Within r²SCAN, the point defect B_Si in TiSi₂ in Cmcm, No. 63 (Si site, Wyckoff 4c, nearest neighbor Si, d_NN = 2.38 Å) (remark: not checked against measurements) is found to have a defect formation energy relative to the lowest-energy B site at the Ti-rich limit where a native defect becomes spontaneous of 0.00 eV, a defect formation energy relative to the lowest-energy B site at the Si-rich limit where a native defect becomes spontaneous of 0.00 eV and a relative formation energy of B (most stable site = 0) at chemical potentials midway between the two limits of 0.00 eV.

Within RPBE, off-center B on the W site in WSi₂ in I4/mmm, No. 139 (remark: not checked against measurements) is found to have a defect formation energy relative to the lowest-energy B site at the W-rich limit where a native defect becomes spontaneous of 7.27 eV, a defect formation energy relative to the lowest-energy B site at the Si-rich limit where a native defect becomes spontaneous of 0.00 eV and a relative formation energy of B (most stable site = 0) at chemical potentials midway between the two limits of 3.63 eV.

Within GGA-PBEsol, the point defect Bᵢ in ZrSi₂ in Cmcm, No. 63 (remark: not checked against measurements) is found to have a defect formation energy relative to the lowest-energy B site at the Zr-rich limit where a native defect becomes spontaneous of 3.04 eV, a defect formation energy relative to the lowest-energy B site at the Si-rich limit where a native defect becomes spontaneous of 1.21 eV and a relative formation energy of B (most stable site = 0) at chemical potentials midway between the two limits of 2.13 eV.

The point defect Bᵢ in VSi₂ in P6₂22, No. 180 was studied in GGA-PBEsol (remark: not checked against measurements), where its defect formation energy relative to the lowest-energy B site at the V-rich limit where a native defect becomes spontaneous equals 0.94 eV, its defect formation energy relative to the lowest-energy B site at the Si-rich limit where a native defect becomes spontaneous equals 0.00 eV and its relative formation energy of B (most stable site = 0) at chemical potentials midway between the two limits equals 0.05 eV.

Within GGA-PBEsol, the point defect Bᵢ in Mo₃Si in Pm-3n, No. 223 (remark: not checked against measurements) is found to have a defect formation energy relative to the lowest-energy B site at the Mo-rich limit where a native defect becomes spontaneous of 3.70 eV, a defect formation energy relative to the lowest-energy B site at the Si-rich limit where a native defect becomes spontaneous of 1.73 eV and a relative formation energy of B (most stable site = 0) at chemical potentials midway between the two limits of 2.30 eV.

Off-center B on the Si site in RuSi in Pm-3m, No. 221 was studied in GGA-PBEsol (remark: not checked against measurements), where its defect formation energy relative to the lowest-energy B site at the Ru-rich limit where a native defect becomes spontaneous equals 0.00 eV, its defect formation energy relative to the lowest-energy B site at the Si-rich limit where a native defect becomes spontaneous equals 0.24 eV and its relative formation energy of B (most stable site = 0) at chemical potentials midway between the two limits equals 0.00 eV.

Off-center B on the Nb site in NbSi₂ in P6₂22, No. 180 was studied in RPBE (remark: not checked against measurements), where its defect formation energy relative to the lowest-energy B site at the Nb-rich limit where a native defect becomes spontaneous equals 5.37 eV, its defect formation energy relative to the lowest-energy B site at the Si-rich limit where a native defect becomes spontaneous equals 0.61 eV and its relative formation energy of B (most stable site = 0) at chemical potentials midway between the two limits equals 2.70 eV.

Off-center B on the Mo site in MoSi₂ in I4/mmm, No. 139 was studied in GGA-PBEsol (remark: not checked against measurements), where its defect formation energy relative to the lowest-energy B site at the Mo-rich limit where a native defect becomes spontaneous equals 7.96 eV, its defect formation energy relative to the lowest-energy B site at the Si-rich limit where a native defect becomes spontaneous equals 0.04 eV and its relative formation energy of B (most stable site = 0) at chemical potentials midway between the two limits equals 3.65 eV.

Within RPBE, the point defect Bᵢ in Nb in Im-3m, No. 229 (remark: not checked against measurements) is found to have a relative formation energy of B (most stable site = 0) of 0.00 eV.